DFT results

At the r²SCAN on r²SCAN+rVV10 geometries level, an F atom (bonded to C, and to Hf of the surface) of intact adsorbed CH3F on amorphous HfO2 with 6.7 OH groups/nm² (adsorbate coverage of 0.84 per nm²) (remark: one small patch, and a learned potential made the glass) shows a Bader charge of F (ground state) of -0.68 e, a Bader charge of F (with the core hole, counting its charge) of 0.04 e and an adsorbate's gain of Bader electrons with the core hole (which overstates the charge transfer) of 0.12.

At the r²SCAN on r²SCAN+rVV10 geometries level, a surface F atom (bonded to Al, and to Zn of the adsorbate; 0.1 Å below the adsorbate-free surface's top heavy atom) beside intact adsorbed ZnEt2 on AlN(0001) with 3/4 ML of F (1 ML = one per top-layer Al atom) (adsorbate coverage of 1.00 per nm²) (remark: the slab has an unscreened polarization field; at best metastable, as a reacted form is lower; a bond of the surface opens) shows a Bader charge of F (ground state) of -0.84 e and a Bader charge of F (with the core hole, counting its charge) of -0.04 e.